Calculated properties

## AlGaSeS, sheet
DFT-PBEsol results
largest normal-mode wavenumber at the simulation cell's Brillouin-zone center: 436.9 cm-1
mixing enthalpy ΔH_mix with respect to Ga2SeS and Al2SeS in the same 2D structure: -27.51 meV/atom